Q: What does EAM (force field) give for Zr5Ta (P-62m)?
A: The bulk modulus is 103 GPa.

Task: estimate the r²SCAN result for TiTaCo6 (Fm-3m).
Answer: bulk modulus 252 GPa

Task: estimate the r²SCAN result for BaCa2Al (Cmcm).
Answer: bulk modulus 20 GPa

Q: What does rVV10 give for Hf2TaZrS8 (P3m1)?
A: The bulk modulus is 41 GPa.

Q: What does PET-OMat-S (machine-learned potential) give for TiCoPtZn (F-43m) (remark: not the ground state)?
A: The bulk modulus is 173 GPa.

Q: What does HSE06 give for ordered Sn0.5Ge0.5Si2N4 (I-4)?
A: The bulk modulus is 241 GPa.

Task: estimate the PBEsol result for PbCdSn2S4 (P2/m).
Answer: bulk modulus 64 GPa

Task: estimate the HSE06 result for ordered Ga0.25Al0.75P0.75As0.25 (R3m) (on the lattice of GaAl3P3Sb).
Answer: bulk modulus 65 GPa